Task: estimate the mBJ result for InScMgSiO6 (R3) (constrained to the MgAlInSiO6 lattice).
Answer: calculated band-gap energy 5.79 eV

Task: estimate the vdW-DF-cx result for GaFe2Mn4Ge (Pmmm) (remark: doubtful: the average over energy may be far from the value at the Fermi level itself, and can even change the other way).
Answer: density of states within about 0.2 eV of the Fermi energy 0.750 states/eV per atom

Q: What does HSE06 hybrid DFT give for Ga2Ni4CdMg (Cmmm)?
A: The calculated band-gap energy is 0.00 eV.

Q: What does SevenNet-l3i5 (machine-learned potential) give for SnSr2S3 (Immm)?
A: The V/N is 27.3 Å^3/atom.